r²SCAN+D3(BJ) predicts that P5Sb [Cm, monoclinic] (remark: doubtful: two programs disagree under rev-vdW-DF2) has an electron band mass of 0.42 mₑ.

DFT-HSE06 predicts that InIrLiTa [F-43m, cubic] has an electron band mass of 0.44 mₑ.

DFT-PBEsol gives Mg3CdO4 [Imm2] an electron band mass of 0.29 mₑ.

LAK predicts that Cd5S3Te2 [I-4m2] has an electron band mass of 0.13 mₑ.

DFT-PBEsol gives CsMg2P2Rb [P4mm, tetragonal] an electron band mass of 0.41 mₑ.

TM gives AgScSe2 [P-421m, tetragonal] an electron band mass of 0.89 mₑ.

DFT-r2SCAN gives Al3AsGaP2Sb [Amm2, orthorhombic] an electron band mass of 0.14 mₑ.

M11-L predicts that AlB2GaN4 [R3m, rhombohedral] has an electron band mass of 0.46 mₑ.

DFT-r2SCAN gives AlAs2GaIn2PSb [Cm, monoclinic] an electron band mass of 0.05 mₑ.

DFT-PBEsol gives NbOsSb [F-43m, cubic] (remark: doubtful: the gap is so narrow that the bands may be inverted) an electron band mass of 0.29 mₑ.

DFT (LDA) gives AsCaMg2P [P3m1, trigonal] an electron band mass of 0.38 mₑ.

DFT-HSE06 predicts that Mg5S4Se [R3m, rhombohedral] has an electron band mass of 0.25 mₑ.

GLLB-SC gives C2SiTi [P-4m2, tetragonal] an electron band mass of 0.50 mₑ.

EV93 gives BaSrHfS4 [P21/m] an electron band mass of 0.72 mₑ.

DFT-PBEsol predicts that Ag3Au3NbS8Ta [C222, orthorhombic] has an electron band mass of 0.34 mₑ.

BEEF-vdW gives K3ORb3Se2 [Fmm2, orthorhombic] an electron band mass of 0.29 mₑ.

AM05 predicts that Ba4N2HI [R-3m] has an electron band mass of 0.78 mₑ.

DFT-HSE06 predicts that Br6MnPt [R-3, rhombohedral] (remark: not the ground state) has an electron band mass of 0.84 mₑ.

r²SCAN+SOC gives CsH4PdRb [Pmmm, orthorhombic] an electron band mass of 0.36 mₑ.

optB88-vdW gives Li2AlInSeS3 [P1] an electron band mass of 0.34 mₑ.

DFT (LDA) gives HgPtCl6 [C2/m] an electron band mass of 0.94 mₑ.

HISS predicts that CuGaSTe [I212121, orthorhombic] has an electron band mass of 0.19 mₑ.

DFT-r2SCAN gives Mg2ZnCdHf2O8 [Imm2] an electron band mass of 0.36 mₑ.

GAM predicts that AgCs5O2Te [P4/mmm, tetragonal] has an electron band mass of 0.47 mₑ.